r2SCAN run on Cu2MoO4 (C2/c) finished: average distance from the Cu site to its 5 nearest neighbors = 2.300 Å